Calculated properties

formula	symmetry	case	method	remark	result
hexagonal zinc oxide	#186	copper on the zinc sublattice at a threading edge dislocation with b = 1/3⟨11-20⟩, Burgers vector 1/3⟨11-20⟩, line along [0001], glide plane (1-100), core structure: 8 ring, one defect per 10.4 Å of line	DFT (r2SCAN)	-	d$_{NN}$(Cu) at the dislocation core, q = 0 1.83 angstrom; Löwdin charge on Cu at the dislocation core in charge state 0 1.06 e; Hirshfeld magnetic moment of Cu at the dislocation core in charge state 0 0.56 μ_B; core-centre distance of the minimum-energy site, charge 0 0.7 angstrom; Voronoi excess volume, before segregation, of its most favourable core site at charge 0 4.4 %
cubic indium phosphide	#216	Cu_i at the P-terminated core of the Lomer dislocation, Burgers vector 1/2⟨110⟩, line along ⟨110⟩, glide plane (001), core structure: 5/7 ring, one defect per 16.7 Å of line	DFT (r2SCAN)	the crystal between the cell's cores is strongly sheared	distance between copper and its closest atom in the bulk, charge +1 2.38 angstrom; Löwdin charge of Cu in the bulk, charge state +1 0.81 e
cubic niobium	#229	copper replacing niobium at the pure screw (1/2)⟨111⟩ dislocation, Burgers vector 1/2⟨111⟩, line along ⟨111⟩, one defect per 8.5 Å of line	DFT (PBEsol)	-	shortest interatomic distance to Cu at the core 2.67 angstrom; Löwdin charge on Cu at the dislocation core 0.62 e; distance from the dislocation core center to the most stable site 3.2 angstrom; percentage excess in Voronoi volume at its preferred site in the pristine core 0.8 %
cubic silicon	#227	Cu substituting for Si at the Lomer dislocation, Burgers vector 1/2⟨110⟩, line along ⟨110⟩, glide plane (001), core structure: 5/7 ring, one defect per 15.4 Å of line	DFT (r2SCAN)	the crystal between the cell's cores is strongly sheared	d$_{NN}$(Cu) at the dislocation core, q = -1 2.26 angstrom; Löwdin charge on Cu at the dislocation core in charge state -1 0.78 e; core-centre distance of the minimum-energy site, charge -1 8.5 angstrom; Voronoi excess volume, before segregation, of its most favourable core site at charge -1 1.3 %